1. trigonal VCuRb2Cl6 (P-3m1, trigonal): r²SCAN+U+rVV10 site moments (Cu) -0.11 μB, site moments (V) 1.82 μB
2. cubic PdNi4Y (F-43m, cubic): DFT (r2SCAN) site moments (Y) -0.06 μB, site moments (Ni) 0.54 μB, site moments (Pd) 0.08 μB
3. SrNiO3 (Pm-3m): r²SCAN+U site moments (Ni) 1.08 μB, site moments (O) -0.36 μB
4. tetragonal AuZr2Sc (P4mm, tetragonal): DFT (r2SCAN) site moments (Sc) 0.24 μB
5. FeNi2Pt (P4/mmm): DFT (r2SCAN) site moments (Fe) 3.36 μB, site moments (Ni) 0.91 μB, site moments (Pt) 0.39 μB
6. monoclinic UEuBr6 (C2/c, monoclinic): r²SCAN+rVV10 site moments (U) 2.16 μB
7. tetragonal PdFeTi2Sb2 (I-42d, tetragonal): DFT (r2SCAN) site moments (Ti) -0.43 μB, site moments (Fe) 1.11 μB
8. tetragonal Pd3Fe (I4/mmm, tetragonal): DFT (r2SCAN) site moments (Fe) 3.56 μB; vs measured: Pd3Fe (Cu3Au type, Pm-3m): ordered moment 2.7 μB (for Fe)
9. La8Co3 (R-3): DFT (r2SCAN) site moments (Co) 0.15 μB
10. cubic AlAuNb6 (Pm-3, cubic): DFT (r2SCAN) site moments (Nb) 0.18 μB, site moments (Au) 0.08 μB
11. tetragonal Ir5Ru4Ni (P4/mmm, tetragonal): DFT (r2SCAN) site moments (Ni) 0.46 μB
12. orthorhombic EuLi2Si (Pmmn, orthorhombic): DFT (r2SCAN) site moments (Eu) 6.83 μB, site moments (Si) -0.10 μB
13. orthorhombic CrCs3S3 (Cmce, orthorhombic): r²SCAN+rVV10 site moments (Cr) 2.60 μB
14. rhombohedral Eu6AsO12 (R-3, rhombohedral): DFT (r2SCAN) site moments (Eu) 5.88 μB
15. tetragonal ordered Zr0.5Ti0.5Ir (P4/mmm, tetragonal): DFT (r2SCAN) site moments (Zr) 0.09 μB
16. tetragonal Rh3Ti2Zr (P4/mmm, tetragonal): DFT (r2SCAN) site moments (Zr) 0.13 μB
17. monoclinic FrAmP2O8 (C2/m, monoclinic): DFT (r2SCAN) site moments (Am) 4.15 μB
18. orthorhombic VMnCuS4 (Imma, orthorhombic): DFT (r2SCAN) site moments (Cu) -0.15 μB, site moments (Mn) 3.45 μB, site moments (V) 1.60 μB
19. tetragonal CeCaH5 (I41md, tetragonal): DFT (r2SCAN) site moments (Ce) 0.87 μB
20. trigonal NbNaRbCl6 (P-31c, trigonal): r²SCAN+rVV10 site moments (Nb) 0.64 μB
21. cubic Zn4NbSc (F-43m, cubic): DFT (r2SCAN) site moments (Sc) 0.42 μB, site moments (Nb) 1.43 μB
22. monoclinic ZrCrTe4 (P2/m, monoclinic): r²SCAN+rVV10 site moments (Cr) 3.03 μB
23. monoclinic NiTeSe4 (C2/m, monoclinic): r²SCAN+rVV10 site moments (Ni) 0.30 μB
24. hexagonal InNiTi (P-62m, hexagonal): DFT (r2SCAN) site moments (Ti) 0.34 μB
25. monoclinic CrMg2SbO6 (P21/m, monoclinic): r²SCAN+U site moments (Cr) 2.45 μB
26. K3Ce2TiSe6 (C2/m): r²SCAN+rVV10 site moments (Ce) 1.01 μB, site moments (Ti) 0.87 μB
27. rhombohedral Zn2Ni15Ca2 (R-3m, rhombohedral): DFT (r2SCAN) site moments (Ca) -0.05 μB
28. trigonal CrCdKF6 (P-31c, trigonal): r²SCAN+U site moments (Cr) 2.42 μB
29. NaRhF6 (C2/m): DFT (r2SCAN) site moments (Rh) 1.01 μB
30. tetragonal Ta2La2O5Se2 (I4/mmm, tetragonal): DFT (r2SCAN) site moments (Ta) 0.19 μB
31. Ti2CoNi9 (P4/mmm): DFT (r2SCAN) site moments (Ti) -0.06 μB, site moments (Co) 2.19 μB
32. monoclinic Ir6CoB3 (P21/m, monoclinic): DFT (r2SCAN) site moments (Co) 2.10 μB